{"compound": "orthorhombic Sn2CSi5", "space_group": "Cmm2, No. 35", "method": "MS0", "volume [A^3/atom]": 20.4}
{"compound": "SrCaSe4", "space_group": "C2", "method": "PET-OMat-S (machine-learned potential)", "volume [A^3/atom]": 28.3}